monoclinic HfO2 (space group P21/c), Nb on Hf's site next to a vacancy of O, charge 0, spin 1/2, on the O site with 4 Hf at a mean 2.20 Å, about C1 symmetry, nucleus: Hf with 7 O at 2.04 to 2.24 Å, 3.56 Å from the atom with the most spin | r²SCAN on HSE06 geometries (remark: hardly checked against measurements for such a metal; the isotropic part lacks core polarization) | isotropic hyperfine coupling constant of ¹⁷⁷Hf: 9.04 MHz | dipolar ¹⁷⁷Hf hyperfine coupling constant T (A∥ = a_iso + 2T): 0.35 MHz